First-principles data

When a Cl–F defect pair (Cl_C–F_i) in 4H-SiC (P6_3mc, #186) (4H polytype, charge -1, spin 1/2, on the hexagonal site of C, about C1 symmetry, nucleus: Si with 4 C at 1.88 to 1.90 Å and 1 Si at 2.64 Å, 2.64 Å from the atom with the most spin) is calculated with PBEsol on HSE06 geometries, the N↑ − N↓ in the atom's Voronoi cell is 0.044 electrons.
When a S–Se defect pair (S_Si–Se_Si) in Si (charge +1, spin 1/2, about C3v symmetry, nucleus: Se with 3 Si at 2.41 Å, part of the defect, 4.19 Å from the atom with the most spin) is calculated with PBEsol on HSE06 geometries (remark: probably depends on the cell's size; sensitive to the k-mesh), the N↑ − N↓ in the atom's Voronoi cell is 0.020 electrons.
When a Sr–Y defect pair (Sr_La–Y_La) in hexagonal La2O3 (P-3m1, #164) (charge 0, spin 1/2, about C1 symmetry, nucleus: La with 7 O at 2.36 to 2.73 Å, 2.66 Å from the atom with the most spin) is calculated with r2SCAN on HSE06 geometries (remark: a lower, rearranged state exists), the N↑ − N↓ in the atom's Voronoi cell is -0.007 electrons.
We ran PBEsol on HSE06 geometries on a Cd-on-Sn substitution (Cd_Sn) in rutile SnO2 (P4_2/mnm, #136) (charge 0, spin 1, about D2h symmetry, nucleus: Sn with 6 O at 2.06 to 2.07 Å, 4.21 Å from the atom with the most spin, mean of 8 alike) and found that its N↑ − N↓ in the atom's Voronoi cell is 0.000 electrons.
We ran HSE06 on a Ge–F defect pair (Ge_Zr–F_i) in monoclinic ZrO2 (P2_1/c, #14) (charge 0, spin 1/2, about C1 symmetry, nucleus: F with 3 Zr at 2.15 to 2.64 Å and 3 O at 2.40 to 2.46 Å, part of the defect, 2.4 Å from the atom with the most spin) (remark: a lower, rearranged state exists) and found that its N↑ − N↓ in the atom's Voronoi cell is 0.000 electrons and its atomic p spin population ρp (PAW sphere) is 0.001 electrons.
When Co on Ge's site in diamond-cubic Ge (Fd-3m) (at the measured lattice, charge -1, spin 1, about C3v symmetry, nucleus: Ge with 4 Ge at 2.45 to 2.47 Å, 3.97 Å from the atom with the most spin, mean of 3 alike) is calculated with PBEsol on HSE06 geometries (remark: a mean over unlike nuclei or directions; sensitive to the k-mesh), the N↑ − N↓ in the atom's Voronoi cell is 0.008 electrons.
When an Al–Fe defect pair (Al_Ga–Fe_Ga) in monoclinic Ga2O3 (charge +1, spin 2, on the Ga site with 6 O at a mean 2.00 Å and the Ga site with 6 O at a mean 2.00 Å, about C1 symmetry, nucleus: O with 1 Fe at 1.86 Å, 1 Ga at 1.90 Å and 1 Al at 1.99 Å, 1.86 Å from the atom with the most spin) is calculated with r2SCAN on HSE06 geometries (remark: the ground state is unsure), the N↑ − N↓ in the atom's Voronoi cell is 0.097 electrons.
We ran DD-PBE0 on HSE06 geometries on Hf on Y's site next to Hf on Y's site in cubic Y2O3 (Ia-3) (charge -1, spin 1/2, on the Y site with 6 O at a mean 2.28 Å and the Y site with 6 O at a mean 2.28 Å, about C1 symmetry, nucleus: Y with 6 O at 2.27 to 2.39 Å, with the most spin) and found that its N↑ − N↓ in the atom's Voronoi cell is 0.171 electrons.
When a vacancy of In next to interstitial H in zinc-blende InP (F-43m) (charge -1, spin 1/2, about Cs symmetry, nucleus: P with 3 In at 2.51 to 2.53 Å, 4.04 Å from the atom with the most spin, mean of 2 alike) is calculated with HSE06, the N↑ − N↓ in the atom's Voronoi cell is 0.021 electrons, the l = 0 projected spin population in the atom's PAW sphere is 0.003 electrons and the atomic p spin population ρp (PAW sphere) is 0.010 electrons.
When a Ti–Zr defect pair (Ti_Hf–Zr_Hf) in polar orthorhombic HfO2 (Pca2_1, #29) (charge +1, spin 1/2, about C1 symmetry, nucleus: Ti with 7 O at 1.88 to 2.27 Å, part of the defect, 2.15 Å from the atom with the most spin) is calculated with HSE06 (remark: a lower, rearranged state exists; the electron may be partly the host's own), the N↑ − N↓ in the atom's Voronoi cell is -0.038 electrons, the l = 0 projected spin population in the atom's PAW sphere is -0.002 electrons, the atomic p spin population ρp (PAW sphere) is -0.003 electrons and the integrated d spin density inside the atomic PAW sphere is -0.036 electrons.
We ran r2SCAN on HSE06 geometries on C on O's site next to La on Zr's site in HfZrO4 (Pc) (polar orthorhombic phase, Hf and Zr in alternate (001) planes, charge 0, spin 1/2, on the O site with 1 Hf and 2 Zr at a mean 2.11 Å, about C1 symmetry, nucleus: C with 1 O at 1.44 Å, 1 Hf at 2.16 Å, 2 Zr at 2.18 to 2.88 Å and 1 La at 2.53 Å, part of the defect and with the most spin) and found that its N↑ − N↓ in the atom's Voronoi cell is 0.679 electrons.
We ran PBEsol on HSE06 geometries on P on Si's site next to P on Si's site in Si2N2O (Cmc21) (charge -1, spin 1/2, about C1 symmetry, nucleus: Si with 1 O at 1.63 Å and 3 N at 1.71 to 1.74 Å, 2.98 Å from the atom with the most spin) (remark: this charge is never the stable one) and found that its N↑ − N↓ in the atom's Voronoi cell is 0.015 electrons.
When an Al–Ti defect pair (Al_Si–Ti_Hf) in zircon-type HfSiO4 (charge +2, spin 3/2, about C1 symmetry, nucleus: Hf with 8 O at 2.05 to 2.31 Å, 4.05 Å from the atom with the most spin) is calculated with DD-PBE0 on HSE06 geometries, the N↑ − N↓ in the atom's Voronoi cell is -0.014 electrons.
We ran PBEsol on HSE06 geometries on an Au-on-Si substitution (Au_Si) in zinc-blende SiGe (an ordered alloy, charge +1, spin 1, about C1 symmetry, nucleus: Si with 4 Ge at 2.39 to 2.40 Å, 3.96 Å from the atom with the most spin) (remark: the ground state is unsure) and found that its N↑ − N↓ in the atom's Voronoi cell is 0.038 electrons.
We ran r2SCAN on HSE06 geometries on a Be–C defect pair (Be_C–C_i) in diamond (C) (charge -1, spin 1/2, about C1 symmetry, nucleus: C with 2 C at 1.25 to 1.34 Å and 1 Be at 1.59 Å, part of the defect and with the most spin) (remark: this charge is never the stable one) and found that its N↑ − N↓ in the atom's Voronoi cell is 0.641 electrons.
When a S–S defect pair (S_O–S_O) in ZnO (charge +1, spin 1/2, about Cs symmetry, nucleus: Zn with 2 O at 1.89 Å and 2 S at 2.27 Å, 2.27 Å from the atom with the most spin) is calculated with PBEsol on HSE06 geometries (remark: this charge is never the stable one), the N↑ − N↓ in the atom's Voronoi cell is 0.027 electrons.
When Hf on In's site next to Li on Zn's site in InGaZnO4 (P2/m) (Ga and Zn ordered in rows, charge +1, spin 1/2, on the In site with 6 O at a mean 2.19 Å, about C1 symmetry, nucleus: Hf with 7 O at 2.05 to 2.36 Å, part of the defect, 4.34 Å from the atom with the most spin) is calculated with HSE06, the N↑ − N↓ in the atom's Voronoi cell is 0.000 electrons.
We ran HSE06 on Cd on Ga's site next to interstitial H in zinc-blende GaP (F-43m) (charge -1, spin 1/2, about C3v symmetry, nucleus: Ga with 4 P at 2.34 to 2.36 Å, 4.89 Å from the atom with the most spin, mean of 3 alike) (remark: this charge is never the stable one) and found that its N↑ − N↓ in the atom's Voronoi cell is 0.005 electrons, its l = 0 projected spin population in the atom's PAW sphere is 0.002 electrons, its atomic p spin population ρp (PAW sphere) is 0.001 electrons and its integrated d spin density inside the atomic PAW sphere is 0.001 electrons.
When Hf on Al's site next to Hf on Al's site in wurtzite AlN (P63mc) (charge 0, spin 1, about Cs symmetry, nucleus: Hf with 5 N at 2.05 to 2.90 Å, part of the defect and with the most spin, mean of 2 alike) is calculated with PBEsol on HSE06 geometries (remark: the ground state is unsure), the N↑ − N↓ in the atom's Voronoi cell is 0.516 electrons.
We ran PBEsol on HSE06 geometries on a F–vacancy defect pair (F_O–Vac_O) in zircon-type ZrSiO4 (charge -2, spin 1/2, about Cs symmetry, nucleus: Zr with 7 O at 2.23 to 2.79 Å and 1 Si at 2.52 Å, with the most spin) and found that its N↑ − N↓ in the atom's Voronoi cell is 0.445 electrons.
When P on Si's site next to Ti on Si's site in β-Si3N4 (P63/m) (charge 0, spin 1/2, about C1 symmetry, nucleus: Ti with 4 N at 1.91 to 1.98 Å, part of the defect and with the most spin) is calculated with HSE06, the N↑ − N↓ in the atom's Voronoi cell is 0.828 electrons, the l = 0 projected spin population in the atom's PAW sphere is 0.007 electrons, the atomic p spin population ρp (PAW sphere) is 0.009 electrons and the integrated d spin density inside the atomic PAW sphere is 0.780 electrons.
When a B–Zr defect pair (B_Si–Zr_Si) in alpha-quartz SiO2 (P3_221, #154) (charge 0, spin 1/2, about C1 symmetry, nucleus: Si with 4 O at 1.60 to 1.61 Å, 4.3 Å from the atom with the most spin) is calculated with PBEsol on HSE06 geometries, the N↑ − N↓ in the atom's Voronoi cell is 0.001 electrons.